Computed values

LaAuAs [I41md]
functional: DFT-HSE06
DOS near EF (about ±0.2 eV): 0.407 states/eV per atom

ZrPdSi [P-62m]
functional: DFT-r2SCAN
DOS near EF (about ±0.2 eV): 0.406 states/eV per atom

ScTaN2 [P6_3/mmc]
functional: r2SCAN+SOC
DOS near EF (about ±0.2 eV): 0.018 states/eV per atom

NbTe2 [R3m]
functional: optB88-vdW
DOS near EF (about ±0.2 eV): 1.029 states/eV per atom
mean magnitude of the group velocity on the Fermi surface: 2.403 10⁵ m/s

Hf3TiPd2 [P4mm], -2.4% biaxial strain in the (001) plane
functional: DFT-HSE06
DOS near EF (about ±0.2 eV): 0.535 states/eV per atom
mean biaxial stress (tension positive): -3.519 GPa

NiPd2In3 [P-3m1], lattice fixed to that of Pd2PtIn3
functional: HSE12s
DOS near EF (about ±0.2 eV): 0.259 states/eV per atom

Rb2MnI5Br [I4mm]
functional: PBEsol+U
DOS near EF (about ±0.2 eV): 0.543 states/eV per atom
spin polarisation in the vicinity of the Fermi level: 38.15 %
maximum site-projected spin moment: 4.088 Bohr magnetons

NbCd3 [Pm-3m]
functional: DFT-r2SCAN
DOS near EF (about ±0.2 eV): 0.415 states/eV per atom
mean magnitude of the group velocity on the Fermi surface: 4.901 10⁵ m/s
Drude plasma energy ħω_p averaged over directions: 3.907 eV
orientationally averaged ρλ figure of merit: 18.12 10⁻¹⁶ Ω m²

TiZr2Si2 [P4/mbm]
functional: WC
DOS near EF (about ±0.2 eV): 1.012 states/eV per atom

CaLaPt2Zn2 [P-3m1], lattice fixed to that of SrLaPt2Zn2
functional: DFT-r2SCAN
remark: doubtful
DOS near EF (about ±0.2 eV): 0.622 states/eV per atom

InAl3AsBi3 [R3m], on the lattice of InAl3AsSb3
functional: DFT-HSE06
DOS near EF (about ±0.2 eV): 0.031 states/eV per atom

MgPtSn [F-43m]
functional: PBEsol+SOC
DOS near EF (about ±0.2 eV): 0.436 states/eV per atom
mean magnitude of the group velocity on the Fermi surface: 9.123 10⁵ m/s
G_Hill: 35.02 GPa
Hill-averaged Young's modulus: 94.29 GPa
elastic stiffness coefficient c11: 146.4 GPa
elastic stiffness coefficient c12: 79.87 GPa

SrHfSb [I4/mmm]
functional: DFT (LDA)
DOS near EF (about ±0.2 eV): 0.959 states/eV per atom

GdNi4Sn [Cmmm]
functional: HSE12
DOS near EF (about ±0.2 eV): 0.326 states/eV per atom
spin polarisation in the vicinity of the Fermi level: -8.10 %
maximum site-projected spin moment: 6.982 Bohr magnetons

La2Ni2AlSi [P4mm]
functional: DFT-r2SCAN
DOS near EF (about ±0.2 eV): 0.581 states/eV per atom

BaPdZn2 [R-3m], biaxial ε∥ = +3.6%, (0001) plane
functional: DFT-HSE06
DOS near EF (about ±0.2 eV): 0.450 states/eV per atom
mean magnitude of the group velocity on the Fermi surface: 6.440 10⁵ m/s
strain energy: 24.29 meV/atom
mean biaxial stress (tension positive): 4.168 GPa

RbCO3 [R-3c], biaxial ε∥ = -2.4%, (11-20) plane
functional: DFT-PBEsol
remark: doubtful: the average over energy may be far from the value at the Fermi level itself, and can even change the other way
DOS near EF (about ±0.2 eV): 1.097 states/eV per atom

EuZn2GaSi [I4mm]
functional: DFT-PBEsol
remark: doubtful
DOS near EF (about ±0.2 eV): 0.874 states/eV per atom

ordered Zr0.5Ti0.5Sb [R-3m]
functional: r2SCAN+SOC
DOS near EF (about ±0.2 eV): 0.837 states/eV per atom
mean magnitude of the group velocity on the Fermi surface: 3.468 10⁵ m/s

Cr2Mn3Al [P4/mmm], P = 10 GPa
functional: MVS
DOS near EF (about ±0.2 eV): 0.676 states/eV per atom

Cu3Au-type Pt3In, +2.4% [001] uniaxial strain
functional: r2SCAN+SOC
DOS near EF (about ±0.2 eV): 0.698 states/eV per atom
mean magnitude of the group velocity on the Fermi surface: 3.536 10⁵ m/s
strain energy: 4.489 meV/atom
tension-positive uniaxial stress: 3.673 GPa

HfSnTe4 [P3m1]
functional: r2SCAN+D3(BJ)
DOS near EF (about ±0.2 eV): 0.229 states/eV per atom

Hf6Ga2C [P4/mmm]
functional: r2SCAN-L
DOS near EF (about ±0.2 eV): 0.781 states/eV per atom

eta-AuSn4 [Ccce], -3% [100] uniaxial strain
functional: DFT (LDA)
DOS near EF (about ±0.2 eV): 0.431 states/eV per atom

ReIn [P6/mmm]
functional: DFT-HSE06
DOS near EF (about ±0.2 eV): 0.293 states/eV per atom
G_Hill: 81.07 GPa
Hill-averaged Young's modulus: 210.1 GPa
elastic stiffness coefficient c11: 355.1 GPa
elastic stiffness coefficient c12: 160.8 GPa
elastic stiffness coefficient c13: 61.43 GPa

LaCuAlSi2 [I4mm]
functional: LDA (VWN)
DOS near EF (about ±0.2 eV): 0.256 states/eV per atom

YV2Al4 [I4/mmm]
functional: LDA (VWN)
DOS near EF (about ±0.2 eV): 0.621 states/eV per atom

Mg2RuGa3 [R-3m], biaxial ε∥ = -2%, (0001) plane
functional: DFT (LDA)
DOS near EF (about ±0.2 eV): 0.375 states/eV per atom

L12 TiPd3 [Pm-3m], +2% biaxial strain in the (001) plane, other dimensions held
functional: DFT-r2SCAN
DOS near EF (about ±0.2 eV): 0.569 states/eV per atom
mean magnitude of the group velocity on the Fermi surface: 2.132 10⁵ m/s
strain energy: 15.12 meV/atom
mean biaxial stress (tension positive): 7.787 GPa

NbAu2 [P6/mmm], at 8 GPa
functional: DFT-PBEsol
DOS near EF (about ±0.2 eV): 0.302 states/eV per atom
mean magnitude of the group velocity on the Fermi surface: 6.503 10⁵ m/s

L10 TiIr
functional: GW (G₀W₀@PBE)
DOS near EF (about ±0.2 eV): 0.762 states/eV per atom
mean magnitude of the group velocity on the Fermi surface: 4.754 10⁵ m/s

Ti2RhPtSi2 [P-6m2]
functional: DFT-HSE06
DOS near EF (about ±0.2 eV): 0.458 states/eV per atom
G_Hill: 63.36 GPa
Hill-averaged Young's modulus: 172.2 GPa
elastic stiffness coefficient c11: 368.4 GPa
elastic stiffness coefficient c12: 169.1 GPa
elastic stiffness coefficient c13: 146.4 GPa